{"formula": "Sc3Ti2TaN6", "sg": "C2/m, monoclinic", "case": "Sc_Ti⁰, 36-atom cell", "xc": "DFT (r2SCAN)", "electronic density of states near the Fermi level (within about 0.4 eV) [states/eV per atom]": 0.298}
{"formula": "TaCuGa2", "sg": "P4/mmm", "case": "Nb substituting for Ta, 1 in 8", "xc": "DFT (r2SCAN)", "electronic density of states near the Fermi level (within about 0.4 eV) [states/eV per atom]": 0.208}
{"formula": "Pt5ZnAs", "sg": "P4/mmm, tetragonal", "case": "Pt_i⁰, 28-atom cell", "xc": "HISS", "electronic density of states near the Fermi level (within about 0.4 eV) [states/eV per atom]": 0.348}
{"formula": "SrCa2Pt9", "sg": "C2/m, monoclinic", "case": "Mg_Ca, 1 in 6", "xc": "BEEF-vdW", "electronic density of states near the Fermi level (within about 0.4 eV) [states/eV per atom]": 0.586}
{"formula": "HfTaS2Te2", "sg": "P3m1", "xc": "HSE06+D3(BJ)", "electronic density of states near the Fermi level (within about 0.4 eV) [states/eV per atom]": 0.368}
{"formula": "Ca2Rh4GaSn3", "sg": "C222, orthorhombic", "case": "Bi_Sn (4-fold site), 1 in 9", "xc": "DFT (LDA)", "electronic density of states near the Fermi level (within about 0.4 eV) [states/eV per atom]": 0.511}
{"formula": "Sc3AsS", "sg": "P21/m, monoclinic", "xc": "SG4", "electronic density of states near the Fermi level (within about 0.4 eV) [states/eV per atom]": 0.706}
{"formula": "Sc6AsS5", "sg": "C2/m", "xc": "r2SCAN+D3(BJ)", "electronic density of states near the Fermi level (within about 0.4 eV) [states/eV per atom]": 0.483}
{"formula": "ScFe3", "sg": "R-3m, rhombohedral", "case": "v_Fe⁰ (site 3 of 3), 36-atom cell", "xc": "DFT (r2SCAN)", "electronic density of states near the Fermi level (within about 0.4 eV) [states/eV per atom]": 0.733, "spin polarization P close to the Fermi level [%]": -53.77, "total magnetization of the cell [Bohr magnetons]": 55.1, "maximum site-projected spin moment [Bohr magnetons]": 2.781}
{"formula": "Ni2Se3", "sg": "R-3c", "case": "(0001) surface, 10.4 Å film", "xc": "DFT (PBEsol)", "electronic density of states near the Fermi level (within about 0.4 eV) [states/eV per atom]": 0.640}
{"formula": "SrPd2GeP", "sg": "I4mm, tetragonal", "case": "Li_Pd, 1 in 10", "xc": "r2SCAN+SOC", "electronic density of states near the Fermi level (within about 0.4 eV) [states/eV per atom]": 0.412}
{"formula": "SrCa2YPt", "sg": "P4/mmm, tetragonal", "case": "v_Y⁰, 30-atom cell", "xc": "DFT (PBEsol)", "electronic density of states near the Fermi level (within about 0.4 eV) [states/eV per atom]": 0.873}
{"formula": "PtCuAl6", "sg": "Pmmm, orthorhombic", "xc": "hybrid DFT (HSE06)", "remark": "doubtful", "electronic density of states near the Fermi level (within about 0.4 eV) [states/eV per atom]": 0.316}
{"formula": "Ca2ScAg3", "sg": "P4/mmm", "case": "neutral Ag vacancy (13-fold site), 24-atom cell", "xc": "DFT (PBEsol)", "electronic density of states near the Fermi level (within about 0.4 eV) [states/eV per atom]": 0.784}
{"formula": "Hf2NbSnS8", "sg": "P2/m", "xc": "rev-vdW-DF2", "electronic density of states near the Fermi level (within about 0.4 eV) [states/eV per atom]": 0.273}
{"formula": "La2Ir4GaAs3", "sg": "P-4m2", "xc": "r2SCAN+SOC", "electronic density of states near the Fermi level (within about 0.4 eV) [states/eV per atom]": 0.527}